NaGaPH (P6_3mc); DFT-r2SCAN; volume: 17.0 Å3/atom
YScAu2Si2 (P3m1); MACE-MPA-0 (machine-learned potential); volume: 19.0 Å3/atom
BaCa4Bi2O2 (Pmm2); SevenNet-0+D3(BJ) (machine-learned potential); volume: 26.2 Å3/atom
Ag3AuHg2O8 (P-1), +1% uniaxial strain parallel to [100]; DFT-PBEsol; volume: 12.8 Å3/atom